First-principles data

The arsenic recoil atom in gallium(III) arsenide (F-43m) (primary knock-on atom with 4 bonds to Ga, given 24.8 eV of kinetic energy along [-0.2 -1 -0.57], 29° from head-on with a bonded neighbor, aimed 1.2 Å wide of the Ga atom 2.1 Å ahead, one 144-atom simulation at 0 K) was studied in r²SCAN molecular dynamics, where its number of arsenic vacancies remaining equals 0.00, its number of gallium vacancies remaining equals 1, its number of surviving interstitials, off-site atoms and antisites equals 1, its number of same-species replacements equals 0.00 and its final PKA displacement equals 0.3 Å.